{"compound": "RhIrSrO6", "space_group": "P312", "method": "r2SCAN", "remark": "doubtful", "average distance between Ir and its 6 nearest neighbours [Å]": 1.939}